First-principles data

| formula | symmetry | case | method | remark | specific surface energy [J/m^2] | experimental value |
|---|---|---|---|---|---|---|
| rock-salt ScN | Fm-3m | (001) surface, 6.8 Å film | PBEsol | doubtful: it includes the strain energy of another functional's geometry | 1.39 | - |
| HfMoN2 | P-6m2 | (11-20) facet, thickness t = 4.5 Å | PET-OMat-S (machine-learned potential) | - | 1.19 | - |
| GeSi5C2 | R3m | (11-20) facet, thickness t = 4.9 Å | PBE+D3(BJ) | doubtful: it includes the strain energy of another functional's geometry | 1.27 | - |
| InGaN2 | P3m1 | (11-20) surface, 8.4 Å film | WC | doubtful: it includes the strain energy of another functional's geometry | 1.41 | - |
| FeCoNi | Imm2 | (010) surface, 5.2 Å film | EAM (force field) | - | 1.84 | - |
| zinc-blende GaAs | F-43m | (1 1 0) facet, thickness t = 16.3 Å | optB88-vdW | doubtful: it includes the strain energy of another functional's geometry | 0.72 | surface energy 0.86 J/m² (zinc-blende, (110) face) |
| ZnSnSb2 | R3m | (11-20) facet, thickness t = 8.9 Å | LDA | - | 0.62 | - |
| YScInN3 | C2/m | (100) surface, 14.7 Å film | r2SCAN | doubtful: it includes the strain energy of another functional's geometry | 2.42 | - |
| K2ClBr | R-3m | (11-20) facet, thickness t = 9.0 Å | PBEsol | - | 0.25 | - |
| K2NaCl3 | I4/mmm | (1 1 0) facet, thickness t = 9.3 Å | PBE | - | 0.10 | - |
| InAlCTe | R3m | (11-20) facet, thickness t = 3.6 Å | PBEsol | - | 0.46 | - |
| rutile VO2 | - | (0 0 1) facet, thickness t = 7.0 Å | PBEsol | - | 1.44 | - |
| dhcp Co | P6_3/mmc | (0001) facet, thickness t = 4.0 Å | AM05 | doubtful: it includes the strain energy of another functional's geometry | 2.81 | Co (Fm-3m): mean surface energy 1.95 J/m² (solid-vapour, near melting point) |
| HfNbCN | R3m | (11-20) facet, thickness t = 9.6 Å | PBE | - | 2.73 | - |
| CsRbLu2Se4 | C2/m | (010) surface, 4.2 Å film | PET-OMat-S (machine-learned potential) | - | 0.26 | - |
| PtNiSi2 | Pmc2_1 | (0 1 0) facet, thickness t = 11.6 Å | r2SCAN+SOC | doubtful: it includes the strain energy of another functional's geometry | 2.23 | - |
| PdSi | P2_13 | (0 0 1) facet, thickness t = 9.8 Å | PBE | - | 0.60 | - |
| D0a TaNi3 | - | (1 0 0) facet, thickness t = 6.4 Å | EAM (force field) | - | 2.04 | - |
| Pb2ZrTiO6 | Amm2 | (010) surface, 12.0 Å film | PBEsol | - | 0.82 | - |
| WRuO4 | Cmmm | (1 0 0) facet, thickness t = 13.5 Å | PBEsol | - | 1.46 | - |
| B3AlP2As2 | Cm | (0 1 0) facet, thickness t = 8.5 Å | PET-OMat-S+D3(BJ) (machine-learned potential) | - | 1.21 | - |
| CsGaS2-mC16 | - | (0 0 1) facet, thickness t = 5.5 Å | PBE | - | 0.33 | - |
| In2O3 | C2/m | (1 1 0) facet, thickness t = 9.5 Å | rev-vdW-DF2 | doubtful: it includes the strain energy of another functional's geometry | 1.44 | - |
| ZrNiSi2 | Pmn2_1 | (1 0 0) facet, thickness t = 5.8 Å | optB86b-vdW | doubtful: it includes the strain energy of another functional's geometry | 1.67 | - |